A surface Ru atom (bonded to 6 Al and 4 Ru, and to Cl and In of the adsorbate; 0.1 Å above the adsorbate-free surface's top heavy atom) beside reacted InCl3 (split into ClIn (on Ru) and 2 × Cl (on Al and Ru)) on pristine RuAl(110) (coverage 1.00 × 10¹⁴ cm⁻²) was studied in r²SCAN+rVV10 (remark: other products may be lower), where its smallest bonded Ru–Al distance equals 2.52 Å, its length of the longest ruthenium–aluminum bond equals 2.68 Å, its lower end of the Ru–Ru bond-length range equals 2.91 Å, its longest Ru–Ru bond length equals 3.10 Å, its surface–adsorbate Ru–Cl bond length equals 2.45 Å and its surface–adsorbate Ru–In bond length equals 3.24 Å.